In(OH)3 (R-3, no. 148) by HSE06+D3 → ΔEf -1.3 eV per atom [expt.: In(OH)3 (Im-3): formation enthalpy = -1.33 eV/atom (298 K)]